Computed values

At the DFT-PBEsol level, Ag₅Cu₄ [I4/mmm, tetragonal] (remark: without LO-TO splitting) shows a highest-frequency Γ mode without LO–TO splitting of 234 cm-1.
At the PET-OMat-S (machine-learned potential) level, SrYCuSe3 [P21/m] (remark: without LO-TO splitting) shows a highest-frequency Γ mode without LO–TO splitting of 200 cm-1.
At the DFT-PBEsol level, V₃CoNi₂Si₃ [P3m1, trigonal] (remark: without LO-TO splitting) shows a highest-frequency Γ mode without LO–TO splitting of 377 cm-1.
At the DFT (r2SCAN) level, ordered GaP₀.₄As₀.₄Sb₀.₂ [C2, monoclinic] (remark: without LO-TO splitting) shows a highest-frequency Γ mode without LO–TO splitting of 359 cm-1.
At the PET-OMAD-S (machine-learned potential) level, Hf₄AlP [P4/mcc, tetragonal] (remark: without LO-TO splitting) shows a highest-frequency Γ mode without LO–TO splitting of 387 cm-1.
According to PET-OMat-S (machine-learned potential), Ta₇Ir₆ [R-3m, rhombohedral] (remark: without LO-TO splitting) has a highest-frequency Γ mode without LO–TO splitting of 260 cm-1.
At the rVV10 level, PdGeSe₄ [P2/m, monoclinic] (remark: without LO-TO splitting) shows a highest-frequency Γ mode without LO–TO splitting of 232 cm-1.
At the DFT-PBEsol level, CoCuSn₂ [P-3m1, trigonal] (remark: without LO-TO splitting) shows a highest-frequency Γ mode without LO–TO splitting of 248 cm-1.
At the DFT-PBEsol level, Ru₃GaAl₂ [Cmmm, orthorhombic] (remark: without LO-TO splitting) shows a highest-frequency Γ mode without LO–TO splitting of 344 cm-1.
According to DFT-PBEsol, RuPt₂Al₄ [R-3m, rhombohedral] (remark: without LO-TO splitting) has a highest-frequency Γ mode without LO–TO splitting of 360 cm-1.
According to PET-OMat-S (machine-learned potential), Pt4In [Imma] (remark: without LO-TO splitting) has a highest-frequency Γ mode without LO–TO splitting of 185 cm-1.
At the PET-OMat-S (machine-learned potential) level, CoPt₂Pd₂ [I4/mmm, tetragonal] (remark: without LO-TO splitting) shows a highest-frequency Γ mode without LO–TO splitting of 233 cm-1.
According to MACE-MPA-0 (machine-learned potential), CoPt [P-3m1] (remark: without LO-TO splitting) has a highest-frequency Γ mode without LO–TO splitting of 270 cm-1.
According to DFT-PBEsol, BaRh2In [P63/mmc] (remark: without LO-TO splitting) has a highest-frequency Γ mode without LO–TO splitting of 215 cm-1.
At the PET-MAD-S 1.6 (machine-learned potential) level, Tl₄InBr₅ [I4/m, tetragonal] (remark: without LO-TO splitting) shows a highest-frequency Γ mode without LO–TO splitting of 81 cm-1.
At the MEAM (force field) level, PdNi₃ [C2/m, monoclinic] (remark: without LO-TO splitting) shows a highest-frequency Γ mode without LO–TO splitting of 277 cm-1.